gallium nitride, vacancy–F complex (V(Ga)–F(N)), charge 0, spin 1/2, about C1 symmetry, nucleus: Ga with 4 N at 1.93 to 1.95 Å, 1.93 Å from the atom with the most spin by PBEsol on HSE06 geometries → ⁶⁹Ga nuclear quadrupole coupling eQV_zz/h 6.77 MHz, net spin within the atom's Voronoi cell 0.001 electrons
beta-gallium oxide, H–vacancy complex (Hᵢ–V(Ga)), charge -1, spin 1/2, on the Ga site with 4 O at a mean 1.84 Å, about Cs symmetry, nucleus: Ga with 6 O at 1.95 to 2.05 Å, part of the defect, 3.66 Å from the atom with the most spin by hybrid DFT (HSE06) → ⁶⁹Ga nuclear quadrupole coupling eQV_zz/h 18.6 MHz, asymmetry parameter η 0.49, net spin within the atom's Voronoi cell 0.000 electrons